{"formula": "transition state of the gas-phase protolysis Ir(hfac)(CO)2 + HCl → IrCl(CO)2 + Hhfac", "case": "singlet path; Hhfac: hexafluoroacetylacetone (enol), hfac: hexafluoroacetylacetonate", "xc": "ωB97X-D3(BJ)", "forming H–O bond length [Å]": 1.83, "forming-bond H-O Mayer BO": 0.05}
{"formula": "reactant complex for protolysis of Co(acac)2 by HN(CH₃)₂ in the gas phase, releasing Hacac and leaving Co(N(CH₃)₂)(acac)", "case": "quartet; Hacac: acetylacetone (enol), acac: acetylacetonate", "xc": "ωB97X-D3(BJ)", "r(H–O) for the bond made in the reaction [Å]": 2.48, "Mayer bond order for the hydrogen–oxygen bond established in the course of the reaction": 0.00}
{"formula": "product complex of the gas-phase protolysis Rh(hfac)(CO)2 + HI → RhI(CO)2 + Hhfac", "case": "singlet; Hhfac: hexafluoroacetylacetone (enol), hfac: hexafluoroacetylacetonate", "xc": "ωB97X-D3(BJ)", "r(H–O) for the bond made in the reaction [Å]": 0.99, "Mayer bond order for the hydrogen–oxygen bond established in the course of the reaction": 0.88}
{"formula": "gas-phase reaction Hf(CH3O)(MeCp)2(CH3) + HOSiH2OSiH2OH → Hf(OSiH2OSiH2OH)(MeCp)2(CH3) + CH3OH", "case": "second reactant: a molecular model of a pair of neighbouring silanols; surface modeled: silica", "xc": "ωB97X-D3(BJ)", "H-O distance (shorter reacting bond in the second reactant) [Å]": 0.96, "H-O Mayer bond order (shorter reacting bond in the second reactant)": 0.94, "H-O distance (longer reacting bond in the second reactant) [Å]": 0.97}
{"formula": "transition state of the gas-phase protolysis Ru(acac)3 + HCl → Ru(acac)2Cl + Hacac", "case": "doublet path; Hacac: acetylacetone (enol), acac: acetylacetonate", "xc": "ωB97X-D3(BJ)", "forming H–O bond length [Å]": 1.04, "forming-bond H-O Mayer BO": 0.70}